Simulation summary

Compound & Symmetry & System & Functional & Workfunction [eV] \\
\hline
Ga$_2$Co (010) surface & Fddd & 8.7 Å slab & HSE & 4.60 \\